α-cristobalite SiO2(101) with 4.9 single silanols per nm², reaction OH* + EtSH → SEt* + H2O (surface group's replacement), 1.63 nm² cell by transition-state theory on HSE06-D3(BJ)//r²SCAN+rVV10 (remark: not checked against measurements) → log10 of the rate coefficient in s⁻¹ for crossing the barrier out of the adsorbed state at 300 °C -1.6, log10 of the rate coefficient in s⁻¹ for crossing the barrier out of the adsorbed state at 400 °C 0.4
clean Si(001)-(2×1), reaction BH3(g) → BH2* + H* (dissociative adsorption) at the two atoms of one dimer (bare Ge and bare Ge), 2.36 nm² slab cell by transition-state theory on rev-vdW-DF2//r²SCAN+rVV10 (remark: r2SCAN+rVV10 missed its lab check on barriers) → log10 of the rate coefficient in s⁻¹ for crossing the barrier out of the adsorbed state at 400 °C 12.2
otherwise clean Si(001)-2×1 with an in-plane strain of −3.0%, reaction SiH3* → SiH2* + H* (decomposition of an adsorbed fragment; the group's H moves to a surface Si atom that is three or more bonds from its site, and its Si atom bonds to a surface Si atom that is two bonds from its site) at the two atoms of one dimer (Si-SiH3 and Si-H), 2.22 nm² slab cell by transition-state theory on RPBE//r²SCAN+rVV10 (remark: r2SCAN+rVV10 missed its lab check on barriers; a state with two lone dangling bonds may have a lower, spin-polarized form) → log10(k/s⁻¹) at 400 °C 2.2, log10(k/s⁻¹) at 600 °C 4.4, log10(k/s⁻¹) at 800 °C 5.8, log10(k/s⁻¹) at 1000 °C 6.7
surface-fluorinated β-Ga2O3(010), 11.6 F nm⁻², ligand transfer F* + AlCl(CH3)2 → Cl* + AlF(CH3)2, which hands Cl to a top Ga atom (originally bonded to 3 F and 2 O; already with 2 Cl in place of as many F), lateral cell area of 1.37 nm² by transition-state theory on RPBE//r²SCAN+rVV10 (remark: r2SCAN+rVV10 missed its lab check on barriers; a higher saddle may lie on the way; the products lie above the transition state; the surface is metastable, as it has a lower form) → log10 of the unimolecular rate constant in s⁻¹ at 150 °C, adsorbed state to transition state -1.0, log10 of the unimolecular rate constant in s⁻¹ at 250 °C, adsorbed state to transition state 1.4, log10 of the unimolecular rate constant in s⁻¹ at 350 °C, adsorbed state to transition state 3.1